First-principles data

Calculations on monoclinic TaNb3Si3Ge in Pm with GGA-PBEsol yield a theoretical density of 7.990 g/cm3, a mean nearest-neighbour distance of 2.591 Å, a lattice parameter a of 5.021 Å, a cell parameter along the b axis of 3.327 Å, a c of 7.671 Å and a lattice angle β of the conventional cell of 90.02 °.
With r2SCAN meta-GGA, we obtain for tetragonal SrLiMnAs2 in I-4m2 a near-Fermi-level density of states (DOS, window half-width ≈ 0.2 eV) of 0.175 states/eV per atom, an electron spin polarization in an energy window around EF of 93.20 % and a maximum local spin moment of 3.899 Bohr magnetons.